Computed values

- BiPdTe [P213]: r2SCAN compression modulus 80 GPa
- CuTa2Te4 [Pm]: r2SCAN+rVV10 compression modulus 70 GPa